r²SCAN+rVV10 run on a free-standing (100) film of 6 cation layers cut from monoclinic (P21/c) HfO2, 2×1 cell, bare (remark: this method missed its lab check) finished: change from the bulk in the spacing between cation layers 1 and 2 (counted from the surface, mean of both faces) = -2.2 %, change from the bulk in the spacing between cation layers 2 and 3 (counted from the surface, mean of both faces) = 0.2 %, change from the bulk in the spacing between cation layers 3 and 4 (counted from the surface, mean of both faces) = -0.3 %
r²SCAN+rVV10 run on substrate-free ZrO2 film with a thickness of 8 cation layers, cut parallel to the (011) plane of the polar Pca21 crystal, polar axis c, in-plane lattice relaxed, with areas as cut, with 1 × (OH⁻ added on the positive face and H⁺ added on the negative face) per 38 Å² cell (remark: not checked against measurements) finished: change from the bulk in the spacing between cation layers 1 and 2 (counted from the polarization's positive face) = -22.5 %, change from the bulk in the spacing between cation layers 2 and 3 (counted from the polarization's positive face) = 12.0 %, change from the bulk in the spacing between cation layers 3 and 4 (counted from the polarization's positive face) = -2.1 %, change from the bulk in the spacing between cation layers 4 and 5 (counted from the polarization's positive face) = 3.2 %, change from the bulk in the spacing between cation layers 5 and 6 (counted from the polarization's positive face) = -1.2 %, change from the bulk in the spacing between cation layers 6 and 7 (counted from the polarization's positive face) = 5.4 %
r²SCAN+rVV10 run on substrate-free Hf0.5Zr0.5O2 film with a thickness of 5 cation layers, cut parallel to the (111) plane of the polar Pca21 crystal, c-axis polarization, plane-by-plane Hf/Zr alternation, 1 extra Cl⁻ on the + surface and as many extra H⁺ on the − surface per 45 Å² cell (remark: not checked against measurements) finished: change from the bulk in the spacing between cation layers 1 and 2 (counted from the polarization's positive face) = 0.1 %, change from the bulk in the spacing between cation layers 2 and 3 (counted from the polarization's positive face) = -0.2 %, change from the bulk in the spacing between cation layers 3 and 4 (counted from the polarization's positive face) = 0.1 %, change from the bulk in the spacing between cation layers 4 and 5 (counted from the polarization's positive face) = -0.4 %